First-principles data

## YTi2Rh4Al [R-3m]
r2SCAN results
average interband ε₂ between 800 and 2500 nm: 32

## Ta2Nb2Pd [I4/mmm]
r2SCAN results
imaginary part of the interband dielectric function at 3 eV: 16
imaginary part of the interband dielectric function at 5 eV: 15

## C₈H₇BaNO₅ [P1̄]
r2SCAN+rVV10 results
theoretical minimum vertical gap between the valence and conduction bands: 3.02 eV

## Ti₆IrC₄ [Cmcm]
r2SCAN results
titanium 3d density of states at the Fermi energy per eV per titanium atom: 0.35
iridium 5d density of states at the Fermi energy per eV per iridium atom: 0.17
carbon 2p density of states at the Fermi energy per eV per carbon atom: 0.062